ZnCdAl4O8 in F-43m
functional: DFT-r2SCAN
atomic volume: 10.0 Å³/atom

CuSiSb2 in P4/mmm, No. 123
functional: PW91+SOC
atomic volume: 20.7 Å³/atom

K2Zn3N2Te in P6/mmm, at 0.5 GPa
functional: BLYP
atomic volume: 26.3 Å³/atom

SrPbTi2O6 in P4/mmm, -2% biaxial strain in the (001) plane
functional: MACE-MPA-0 (machine-learned potential)
atomic volume: 12.1 Å³/atom